[PBE0-D3(BJ)//ωB97X-D3(BJ)] the gas-phase silylation Zn(C2H5)2 + SiHCl3 → Zn(SiCl3)(C2H5) + C2H6 (remark: not checked against measurements): enthalpy of the singlet transition state relative to the separated reactants at 298 K = 119.6 kJ/mol
[PW6B95-D3(BJ)//ωB97X-D3(BJ)] gas-phase reaction Ru(C2H5)Cp(CO)2 + SiH(OSiH3)3 → Ru(Si(OSiH3)3)Cp(CO)2 + C2H6, second reactant: a molecular model of a hydride; surface modeled: silica (remark: not checked against measurements; part of the path wasn't followed, so the barrier may be higher; a far lower saddle may exist): enthalpy of the singlet transition state relative to the separated reactants at 298 K = 115.8 kJ/mol
[ωB97M-V//PBE0-D3(BJ)] the gas-phase reaction InF3 + H2S → InF2(SH) + HF (remark: not checked against measurements; the saddle lies below the separated products; the reactants first form a complex; the barrier from the reactants' complex may be much higher): Δ‡H (one step, 298 K, from separated reactants) = -53.8 kJ/mol, G_TS − ΣG(separated reactants) at 298 K and 1 bar, one step = -12 kJ/mol, G_TS − ΣG(separated reactants) at 500 K and 1 bar, one step = 18 kJ/mol, G_TS − ΣG(separated reactants) at 700 K and 1 bar, one step = 47 kJ/mol
[r2SCAN-D4//PBE0-D3(BJ)] gas-phase reaction AlCp3 + H2O → AlCp2(OH) + CpH (remark: not checked against measurements; the reactants first form a complex; the barrier from the reactants' complex may be much higher): Δ‡H (one step, 298 K, from separated reactants) = -46.6 kJ/mol
[PBE0-D3(BJ)] gas-phase reaction SiH2(NEt2)2 + H2O → SiH2(NEt2)(OH) + HNEt2 (remark: not checked against measurements; the barrier from the reactants' complex may be much higher): Δ‡H (one step, 298 K, from separated reactants) = 55.1 kJ/mol, single-step activation entropy from isolated reactants at T = 298 K, p = 1 bar = -176 J/(mol K)
[PBE0-D3(BJ)] gas-phase reaction GeH3(OEt) → GeH4 + MeCHO (remark: not checked against measurements): ΔH‡ (298 K), one step = 254.7 kJ/mol, one-step activation entropy at 298 K and 1 bar = -2 J/(mol K)
[PW6B95-D3(BJ)//ωB97X-D3(BJ)] PtCl2(CO) + Si2H6 → Pt(SiH3)2Cl2(CO) (gas phase, oxidative addition) (remark: the same calculation in ωB97M-V missed its lab check on activation energies): enthalpy of the singlet transition state relative to the separated reactants at 298 K = -78.4 kJ/mol
[r2SCAN-D4//PBE0-D3(BJ)] gas-phase reaction TeHEt → Te + C2H6 (remark: not checked against measurements; the products need a change of spin): ΔH‡ (298 K), one step = 154.3 kJ/mol
[PW6B95-D3(BJ)//ωB97X-D3(BJ)] gas-phase oxidative addition Pt(CH3)2(cod) + SiH4 → PtH(SiH3)(CH3)2(cod), cod: 1,5-cyclooctadiene (remark: the same calculation in ωB97M-V missed its lab check on activation energies): enthalpy of the singlet transition state relative to the separated reactants at 298 K = 60.2 kJ/mol
[PBE0-D3(BJ)//ωB97X-D3(BJ)] gas-phase abstraction from GaF3 by CH3 to form GaF2 and CH3F (remark: the same calculation in ωB97M-V missed its lab check on activation energies): activation enthalpy at 298 K relative to the separated reactants on the doublet surface = 93.4 kJ/mol
[ωB97M-V//ωB97X-D3(BJ)] gas-phase reaction HfCpCl3 + Si(CH3)(OSiH3)3 → Hf(CH3)CpCl2 + SiCl(OSiH3)3, second reactant: a molecular model of a methyl; surface modeled: a low-k organosilicate (remark: not checked against measurements; another of the model's groups binds in the highest saddle, which may lie too low): enthalpy of the singlet transition state relative to the separated reactants at 298 K = 145.3 kJ/mol
[r2SCAN-D4//PBE0-D3(BJ)] gas-phase reaction Ta(NtBu)(NEtMe)3 + NH3 → Ta(NtBu)(NH2)(NEtMe)2 + HNEtMe (remark: not checked against measurements; the barrier from the reactants' complex may be much higher): Δ‡H (one step, 298 K, from separated reactants) = 20.5 kJ/mol
[PBE0-D3(BJ)] gas-phase reaction SiH3(NiPr2) + H2O → SiH2(NiPr2)(OH) + H2 (remark: not checked against measurements; the barrier from the reactants' complex may be much higher): Δ‡H (one step, 298 K, from separated reactants) = 122.2 kJ/mol, single-step activation entropy from isolated reactants at T = 298 K, p = 1 bar = -164 J/(mol K)
[r2SCAN-D4//ωB97X-D3(BJ)] the gas-phase oxidative addition Ir(acac)(CO) + CH3OH → IrH(CH3O)(acac)(CO), acac: acetylacetonate (remark: the same calculation in ωB97M-V missed its lab check on activation energies): enthalpy of the singlet transition state relative to the separated reactants at 298 K = -76.4 kJ/mol
[CCSD(T)//PBE0-D3(BJ)] the gas-phase reaction GeH3(OtBu) → GeH3(OH) + Me2C=CH2 (remark: not checked against measurements): ΔH‡ (298 K), one step = 247.9 kJ/mol
[PBE0-D3(BJ)] gas-phase reaction SnCl2 + HF → SnFCl + HCl (remark: not checked against measurements; the saddle lies below the separated products; the reactants first form a complex; the barrier from the reactants' complex may be much higher): Δ‡H (one step, 298 K, from separated reactants) = -6.6 kJ/mol, single-step activation entropy from isolated reactants at T = 298 K, p = 1 bar = -133 J/(mol K)